Computed values

According to r2SCAN, Zn4O3S (I-42m) (at 12 GPa) (remark: without LO-TO splitting) has a highest optical phonon frequency at Γ of 568 1/cm.

According to PBEsol, HfRe (Pm-3m) has a ΔE_f of -0.28 eV per atom.